Simulation summary

V_O + N near the Al2O3/GaN(0001) interface (0.8 Å into the amorphous Al2O3 from interface 1, the Ga face, (0001), of GaN against Al2O3) was studied in hybrid DFT (HSE06) (remark: one site in one model; this method missed its lab check), where its transition level above valence band of GaN (+1/0) equals 1.01 eV and its transition level above valence band of GaN (0/-1) equals 1.30 eV. Within rev-vdW-DF2, CH3CH(CH3)NCH(ads) on NiAl(100) with Al termination (remark: this method missed its lab check) is found to have a formation energy (against CH4(g), NH3(g) and H2(g)) of 1.61 eV. Within HISS, the Ga_{In}–V_{In} complex in cubic In2O3 (on the In site with 6 O neighbours at a mean 2.19 Å and the In site with 6 O neighbours at a mean 2.19 Å, net spin 0 μB at charge -1 and 1 μB at charge -2, in a metastable form at charge -1) (remark: one charge is never the lowest (negative U)) is found to have a mass-weighted displacement ΔQ between the charge states (-1/-2) of 6.29 amu^½ Å and a largest displacement of an atom between the charge states (-1/-2) of 0.99 Å. The Cr_{La} defect in A-type La2O3 (charge +1, spin 1, about C3v symmetry, nucleus: O with 1 Cr at 1.77 Å and 3 La at 2.62 to 2.69 Å, 1.77 Å from the atom with the most spin, mean of 3 alike) was studied in PBEsol on HSE06 geometries, where its isotropic ¹⁷O hyperfine coupling a equals 1.76 MHz, its axial ¹⁷O hyperfine coupling b (A∥ = a + 2b) equals -5.77 MHz, its quadrupole coupling eQVzz/h of ¹⁷O equals -2.08 MHz and its net spin on the atom (in its Voronoi cell) equals 0.035 electrons.